First-principles data

When Pt6Si5 (space group #11) (600 K) is calculated with DFT-r2SCAN (remark: metallic, and in good metals electrons carry most of the heat; by PBEsol, their part is 17 W/(m K) at 300 K; the lattice part leaves out scattering by electrons, so may be too high), the phonon thermal conductivity is 1.1 W/(m·K), the isotopically pure κph is 1.1 W/(m·K), the phonon thermal conductivity for a grain size of 100 nm is 0.97 W/(m·K), the thermal diffusivity due to phonons is 0.43 mm²/s, the volumetric heat capacity at constant volume is 2.64 MJ/(m³ K) and the heat-capacity-weighted phonon–phonon linewidth in per cent of frequency is 7.6.